r²SCAN predicts that Sc11Mg9Ag4 [Cmmm] has a n(Sc 3d) per atom summed over filled states of 2.0, an occupied Sc 3d band center relative to the Fermi level of -1.08 eV, a n(Ag 4d) per atom summed over filled states of 9.7 and an occupied Ag 4d band center relative to the Fermi level of -5.58 eV. r2SCAN+U predicts that MgFeV(P2O7)2 [P1] has an absolute difference between majority- and minority-spin VBM energies of 1.67 eV and an opposite-spin CBM relative to the overall CBM of 1.93 eV. r²SCAN gives Li2HfF6 [P-31m] an electron effective mass m* of 6.60 m_e. r2SCAN+rVV10 shifted to the HSE06 gap predicts that InGeSe₃ [P3̄1m] has a long-wavelength refractive index of 2.91, an electronic dielectric constant of 8.45, a real part of the complex refractive index at 589 nm of 3.39, a birefringence Δn at long wavelengths of 0.300, a birefringence at a wavelength of 589 nm of 0.457 and an E_onset (direct absorption, α = 1/μm) of 2.08 eV.